{"formula": "clean Mo(110)", "case": "band of the rock of CH3 bonded to In (2 modes per cell) at the reacting site after the step InMe3 → InMe2* + Me*, 1.1 nm² per periodic cell", "xc": "GGA-PBEsol", "remark": "such values missed their lab check in r2SCAN+rVV10; the product may have lower forms", "harmonic freq. (intensity-weighted avg.) [1/cm]": 675}
{"formula": "theta-aluminum(III) oxide", "case": "nearest-neighbor H_i–Hf_Al pair, charge -1, spin 1/2, on the Al site with 6 O at a mean 1.93 Å, about Cs symmetry, nucleus: Hf with 1 H at 1.96 Å and 6 O at 2.03 to 2.30 Å, part of the defect and with the most spin", "xc": "PBEsol on HSE06 geometries", "integrated spin magnetization in the atom's Voronoi volume [electrons]": 0.305}
{"formula": "gas-phase ion-pair formation e⁻ + NbF4(OiPr) → NbF4⁻ + OiPr⁺ (rearranged) + e⁻", "xc": "PBE0-D3(BJ)//ωB97X-D3(BJ)", "remark": "not checked against measurements", "thermodynamic energy threshold E_thr at 0 K [eV]": 8.18}
{"formula": "(2×2)-O_fcc/Ir(111) at θ_O = 0.25", "case": "Cl atom (in Cl3MoO; bonded to Mo, and to Ir of the surface) of reacted MoOCl4 (split into Cl3MoO (on Ir and O) and Cl (on Ir)), θ = 0.98 nm⁻²", "xc": "RPBE ΔSCF on r²SCAN+rVV10 geometries", "remark": "not checked against measurements; other products may be lower", "Cl 2p3/2 binding energy shift relative to Cl bonded to Mo in gas-phase MoOCl4 (work function of the adsorbate-free surface added) [eV]": -2.07}
{"formula": "V_O filled by one H in amorphous In-Zn-O, In:Zn = 5:1", "case": "EF − E_CBM = 0, vs. ½O2 and ½H2", "xc": "DD-PBE0", "remark": "a learned potential made the glass; not checked against measurements; some of its traps are shallow in r2SCAN, and may ionise in a larger cell; at some sites another trap is over 1 eV lower", "std. dev. of formation energy over sites, q = -1 [eV]": 0.53}
{"formula": "an O vacancy near the interface of amorphous SiO2 on β-Ga2O3(-201)", "case": "5.1 Å into the amorphous SiO2 from interface 1, total charge 0, reaction: Si-Si + H2 → Si-H + H-Si", "xc": "RPBE", "remark": "one path at one site in one model; the reactants have a lower arrangement; not checked against measurements", "forward energy barrier [eV]": 1.61, "total-energy change from initial to final state [eV]": -0.75}
{"formula": "fluorinated (001) surface of monoclinic HfO2 with 7.6 bridging F per nm²", "case": "recoil ejection of HfF from the surface, HfF (bridging ligands included) given a 14.26 eV kick normal to and out of the surface, 4 Hf-O, 1 Hf-F and 1 F-Hf bonds to the surface, Hf lying 1.13 Å below the top atom, 1.06 nm² lateral cell, 0 K, one MD run, desorbing fragment = kicked atoms with retained ligands, minus any that broke loose", "xc": "r²SCAN molecular dynamics", "remark": "may be off, as the trajectory didn't conserve energy well", "largest surface-ward force on the departing fragment [eV/Å]": 6.47, "upward displacement of the departing fragment at the peak retarding force [Å]": 2.15}
{"formula": "Al2SbAs", "sg": "P-4m2", "case": "point defect I_As, chemically ordered alloy", "xc": "DD-RSH-CAM", "remark": "a further charge may be stable", "highest stable charge state [e]": 2, "minimum stable charge state [e]": 0.00}
{"formula": "Ta5N6", "sg": "P63/mcm", "case": "point defect Ir_i", "xc": "r²SCAN", "partial charge on iridium from Bader analysis [e]": -0.18, "atomic magnetic moment of iridium [Bohr magnetons]": 0, "trace of the relaxation volume tensor [Å³]": 16.6, "nearest Ir–N separation [Å]": 1.98, "nearest Ir–Ta separation [Å]": 2.57}
{"formula": "the reaction cyclo[C(CF3)CHC(CF3)OSiHO]* → cyclo[C(CF3)CHC(CF3)OSiO]* + H* on Cu(111)", "xc": "r²SCAN+rVV10//rev-vdW-DF2", "remark": "the same calculation in rev-vdW-DF2 missed its lab check", "barrier height from the adsorbed reactant to the transition state [eV]": 0.57}
{"formula": "Al(CH3)(ads) on (Al,Rh)-terminated RhAl(110) with preadsorbed Al (15.8 nm⁻²)", "case": "slab cell with a surface area of 1.01 nm²", "xc": "optB88-vdW//rev-vdW-DF2", "remark": "the same calculation in rev-vdW-DF2 missed its lab check on clean surfaces; the surface itself rearranges", "energy of formation from Al(s), CH4(g) and H2(g) [eV]": 0.18, "E_ads − E_ads(clean surface), positive if weaker [eV]": 1.21}
{"formula": "YAG (yttrium aluminium garnet)", "case": "point defect Au_Y", "xc": "DD-RSH-CAM", "ZPL energy for hole capture by the -2 charge state [eV]": 4.58, "structural relaxation energy after a defect of charge -2 captures a hole [eV]": 1.38, "average phonon energy for hole capture in charge state -2 [meV]": 56, "lower bound on the Huang–Rhys factor S for hole capture in charge state -2": 24.4, "classical nonradiative hole-trapping barrier (defect charge -2 before capture) [eV]": 1.86, "emission peak energy for radiative hole capture in charge state -2 [eV]": 3.20}